PtSeTe (P3m1), under an applied pressure of 1 GPa by r²SCAN+rVV10 => lowest q = 0 optical phonon frequency ν_opt (minus sign if imaginary) 130.8 cm-1
wurtzite GaSb (P63mc), -1.2% strain applied along the [11-20] axis by DFT (r2SCAN) => lowest q = 0 optical phonon frequency ν_opt (minus sign if imaginary) 42.63 cm-1
Ba2ScBiO6 (P4/mmm) by DFT (PBE) => lowest q = 0 optical phonon frequency ν_opt (minus sign if imaginary) 76.43 cm-1
ordered Li3OCl0.5Br0.5 (P4/mmm), -2% (001) biaxial strain by MACE-MPA-0 (machine-learned potential) => lowest q = 0 optical phonon frequency ν_opt (minus sign if imaginary) 110.2 cm-1
Zr3Ag (Pm-3m), -1% (001) biaxial strain by DFT (r2SCAN) => lowest q = 0 optical phonon frequency ν_opt (minus sign if imaginary) 100.3 cm-1
ordered InSe0.5S0.5, 2D sheet, +4% in-plane uniaxial strain perpendicular to the shortest lattice vector, other dimensions fixed by MACE-MPA-0 (machine-learned potential) => lowest q = 0 optical phonon frequency ν_opt (minus sign if imaginary) 40.65 cm-1
MnFe4 (I4/mmm) by MEAM (force field) (remark: doubtful: it relaxed to a cell whose proportions differ from the given one's by over 8%) => lowest q = 0 optical phonon frequency ν_opt (minus sign if imaginary) 98.24 cm-1
PtS2, 2D sheet, using the PtSe2 cell parameters by DFT (PBE) => lowest q = 0 optical phonon frequency ν_opt (minus sign if imaginary) 264.8 cm-1
L12 Pt3Al by DFT (PBE) => lowest q = 0 optical phonon frequency ν_opt (minus sign if imaginary) 93.82 cm-1
Ta2Zr3C5 (P-6m2) by SevenNet-l3i5 (machine-learned potential) => lowest q = 0 optical phonon frequency ν_opt (minus sign if imaginary) 23.24 cm-1
Al4PN3 (P-43m) by MACE-MPA-0 (machine-learned potential) => lowest q = 0 optical phonon frequency ν_opt (minus sign if imaginary) 215.6 cm-1
Al2Cu (P-3m1) by PET-OMat-S (machine-learned potential) => lowest q = 0 optical phonon frequency ν_opt (minus sign if imaginary) 111.5 cm-1
ZrOSe (F-43m) by DFT (PBE) => lowest q = 0 optical phonon frequency ν_opt (minus sign if imaginary) -127.5 cm-1
β-Sn3N4 by MACE-MPA-0 (machine-learned potential) => lowest q = 0 optical phonon frequency ν_opt (minus sign if imaginary) -47.48 cm-1
SnSb2S2Te2 (I-4m2) by PET-MAD-S 1.6 (machine-learned potential) => lowest q = 0 optical phonon frequency ν_opt (minus sign if imaginary) -221.1 cm-1
SiC7 (P-43m) by MEAM (force field) => lowest q = 0 optical phonon frequency ν_opt (minus sign if imaginary) 543.2 cm-1
AgCuO (Cmme) by DFT-LDA (remark: doubtful: it relaxed to a cell whose proportions differ from the given one's by over 8%) => lowest q = 0 optical phonon frequency ν_opt (minus sign if imaginary) 18.63 cm-1
LaZn2 (P6/mmm), +0.75% shear, axes [1-100] and [0001] by DFT (PBEsol) => lowest q = 0 optical phonon frequency ν_opt (minus sign if imaginary) 119.4 cm-1
SnO2 (P3221) by DFT (PBEsol) => lowest q = 0 optical phonon frequency ν_opt (minus sign if imaginary) 96.25 cm-1, average ε_∞ 3.966, long-wavelength refractive index n_∞ averaged over polarisation directions 1.992; vs measured: SnO2 (P42/mnm): electronic permittivity 4.1 (approximate value), refractive index 2 (at 589 nm)
Au2Cu2InSb (I4mm) by MACE-MPA-0 (machine-learned potential) => lowest q = 0 optical phonon frequency ν_opt (minus sign if imaginary) 33.93 cm-1
1T-HfSe2, +2% (0001) biaxial strain by PBE+rVV10L => lowest q = 0 optical phonon frequency ν_opt (minus sign if imaginary) 91.06 cm-1
MoTe2, sheet by DFT (PBE) => lowest q = 0 optical phonon frequency ν_opt (minus sign if imaginary) 111.7 cm-1
TiMoRu2 (P4/mmm) by MACE-MPA-0 (machine-learned potential) => lowest q = 0 optical phonon frequency ν_opt (minus sign if imaginary) 106.5 cm-1
ordered NaSbTe0.5Se1.5 (Pm) by DFT (PBEsol) => lowest q = 0 optical phonon frequency ν_opt (minus sign if imaginary) 44.96 cm-1